First-principles data

## ScInGaAlSe6 in R3
r²SCAN results
harmonic mean of the directional hole effective masses: 0.474 m_0
G$_{VRH}$: 17.23 GPa
Young's modulus E in the Hill approximation: 45.91 GPa
single-crystal elastic constant C11: 78.87 GPa
single-crystal elastic constant C12: 39.78 GPa

## ZnI2, sheet
DFT-LDA results
harmonic mean of the directional hole effective masses: 0.405 m_0